Simulation summary

r2SCAN+rVV10 predicts that the reaction O-H* + RuO4 → O-RuO3(OH)* on HfO2(-111) (monoclinic, hydroxylated, terminal OH 2.3/nm², bridging OH 2.3/nm²) (1.31 nm² cell) (remark: not checked against measurements; other bonds change too; the reference surface relaxed to a lower form; the surface rearranged as it relaxed) has a reaction energy (from the separated reactants to the adsorbed products) of -1.07 eV.